First-principles data

Compound; Case; Functional; Remark; A_iso(¹⁷O) [MHz]; Smallest-magnitude ¹⁷O A-tensor principal component [MHz]; Principal ¹⁷O hyperfine coupling constant of intermediate magnitude [MHz]; Largest-magnitude ¹⁷O A-tensor principal component [MHz]
amorphous indium-gallium oxide (1:5 In:Ga); "O atom (neighbours Ga at 1.82 Å (which has 3 O), Ga at 1.87 Å (4 O), Ga at 1.91 Å (5 O); 3.06 Å from the defect) at an O vacancy holding one H (charge 0; as H on metal; the missing O was bonded to 1 In and 2 Ga; nearest metals Ga at 1.8 Å, Ga at 2.2 Å, In at 2.2 Å, Ga at 2.9 Å and Ga at 3.3 Å)"; HSE06 on r2SCAN geometries; "not checked against measurements; a learned potential made the glass; it may ionize in a larger cell; this form is never the stable one in HSE06"; -60.6; -52.8; -53.0; -76.0
amorphous gallium-zinc oxide (5:1 Ga:Zn); "O atom (neighbours Ga at 1.87 Å (which has 3 O), Ga at 1.90 Å (5 O), Zn at 1.94 Å (3 O); 2.88 Å from the defect) at an O vacancy with one H 2.9 Å away (charge 0; as H on metal; the missing O was bonded to 3 Ga; the metals nearest to the vacant site are Ga at 1.7 Å, Ga at 1.8 Å, Ga at 2.2 Å, Ga at 3.4 Å and Ga at 3.4 Å)"; LAK on r2SCAN geometries; "not checked against measurements; a learned potential made the glass; this form is never the stable one in HSE06"; -73.0; -58.0; -58.0; -101
amorphous In-Ga-Zn oxide (In:Ga:Zn = 1:3:2); "O atom (neighbours Ga at 1.85 Å (which has 4 O), Ga at 2.13 Å (5 O), In at 2.22 Å (4 O), In at 2.61 Å (4 O); 2.95 Å from the defect) at an O vacancy with one H 2.4 Å away (charge 0; as H on metal; the missing O was bonded to 2 In, 1 Ga and 1 Zn; the metals nearest to the vacant site are In at 2.0 Å, In at 2.1 Å, Ga at 2.2 Å, Zn at 2.5 Å and Zn at 3.6 Å)"; LAK on r2SCAN geometries; "not checked against measurements; a learned potential made the glass; this form is never the stable one in HSE06"; -135; -123; -124; -159